Ca2Ti2MnO8 (space group C2/m)
functional: hybrid DFT (HSE06)
computed largest gap near EF: 4.022 eV
computed gap between the highest occupied and lowest unoccupied levels: 4.022 eV
maximum local spin moment: 2.618 Bohr magnetons

Co3Pd4 (space group C2/m, no. 12), (100) facet, 15.7 Å film
functional: DFT-PBEsol
remark: doubtful: it includes the strain energy of another functional's geometry
γ_surf: 2.10 J/m^2

Ti3Co3Ge2Si (space group P3, no. 143)
functional: DFT-PBEsol
length of lattice vector a: 6.031 Å
lattice constant c: 3.726 Å

HfSSe (space group P3m1, no. 156), free-standing 2D crystal, 1 layer
functional: HSE06@PBE
computed Eg: 1.54 eV